{"compound": "ZrV2H3", "space_group": "R-3m", "method": "r2SCAN meta-GGA", "net magnetic moment μ [μB/atom]": 0.00}
{"compound": "SrCdTlH", "space_group": "P4/nmm", "method": "rev-vdW-DF2", "ΔHf [eV/atom]": -0.34}